Calculated properties

Within r²SCAN molecular dynamics, one impact of a neutral 25 eV Cl atom on bare Mo(110) (incident along the normal, aimed at a point 0.1 Å from the highest Mo atom, on a line that passes 0.10 Å from Mo at the top and 1.47 Å from Mo 2.1 Å below the top, slab at 0 K) (remark: one trajectory, not a mean) is found to have a max. Cl depth relative to the highest host atom (positive below, negative above) of -1.34 Å, a smallest projectile–Mo internuclear distance during the collision of 1.42 Å and a highest single-atom molybdenum recoil energy in the target of 18.45 eV.